DFT results

RhCs2F6 [P-3m1] was studied in HSE06, where its highest spin moment of any atom equals 0.695 μB.